langasite-type Sr<sub>3</sub>Al<sub>3</sub>NbSi<sub>2</sub>O<sub>14</sub> by HSE06 → computed E<sub>gap</sub> 5.65 eV
Sb2SeS2 in R-3m by r2SCAN+rVV10 → average volume of antimony atoms by Bader partitioning 21.1 Å3, average volume of selenium atoms by Bader partitioning 26.9 Å3, average volume of sulfur atoms by Bader partitioning 28.7 Å3
orthorhombic Ca<sub>2</sub>Pt<sub>3</sub>Al<sub>9</sub> in Cmcm by r2SCAN → average imaginary part of the interband relative permittivity (800–2500 nm) 13
hexagonal Sc<sub>6</sub>RuP<sub>2</sub> in P-62m by r2SCAN → formation enthalpy -0.91 eV atom⁻¹
CsBa(CO3)F in P-6m2 by r2SCAN → hole effective mass in the ab plane 3.7 m_0
tetragonal Ba<sub>4</sub>Ca<sub>3</sub>Mg in P4/mmm by r2SCAN → distance between the nearest barium and magnesium atoms 3.76 angstrom, distance between the nearest barium and calcium atoms 4.20 angstrom
monoclinic La<sub>4</sub>Ni<sub>2</sub>Au in Cc by r2SCAN → plasma energy 1.73 eV, r.m.s. Fermi speed 1.86 ×10⁵ m/s, ρ<sub>0</sub> × λ 33.1 ×10⁻¹⁶ Ω m², ħω_p,min 1.65 eV, largest principal plasma frequency 1.84 eV, resistivity–mean free path product along the best axis 29.3 ×10⁻¹⁶ Ω m²
tetragonal Rh<sub>5</sub>Zn<sub>2</sub>GaB<sub>2</sub> in P4/mbm by r2SCAN → reflectance (λ = 450 nm) 47 %, reflectance (λ = 550 nm) 47 %, reflectance (λ = 633 nm) 48 %, reflectance (λ = 650 nm) 49 %
triclinic RbYCuBr<sub>6</sub> in P1 by HSE06 → computed E<sub>gap</sub> 2.15 eV
orthorhombic LaBTeO<sub>5</sub> in Pbca by r2SCAN shifted to the HSE06 gap → n<sub>∞</sub> 1.94, optical permittivity ε<sub>opt</sub> 3.76, index of refraction n for 589 nm light 1.98, optical birefringence (λ → ∞) 0.051, optical birefringence at 589 nm 0.054, Abbe coefficient 37
hexagonal Zr<sub>4</sub>BiSbAs<sub>2</sub> in P-6m2 by r2SCAN → n(As 4p) per atom summed over filled states 3.7, centroid of the occupied As 4p PDOS (E<sub>F</sub> = 0) -4.04 eV
Na4Mn3CrSe8 in R-3m by r2SCAN → formation enthalpy -1.03 eV atom⁻¹
CaAg6Ga6 in Immm by r2SCAN → hyperbolic bandwidth 0.00 eV, average imaginary part of the interband relative permittivity (800–2500 nm) 65
monoclinic Ca<sub>2</sub>Au<sub>3</sub>Ga<sub>2</sub> in C2/m by r2SCAN → reflectance (λ = 450 nm) 60 %, reflectance (λ = 550 nm) 63 %, reflectance (λ = 633 nm) 64 %, reflectance (λ = 650 nm) 64 %
orthorhombic La<sub>6</sub>Ni<sub>3</sub>Sn<sub>14</sub> in Pmm2 by r2SCAN → distance between the nearest nickel and tin atoms 2.51 angstrom, Sn–Sn nearest-neighbor distance 2.89 angstrom, distance between the nearest lanthanum and tin atoms 3.26 angstrom
triclinic KPu<sub>2</sub>Br<sub>8</sub> in P-1 by r2SCAN+rVV10 → net magnetization 0.82 μ_B/atom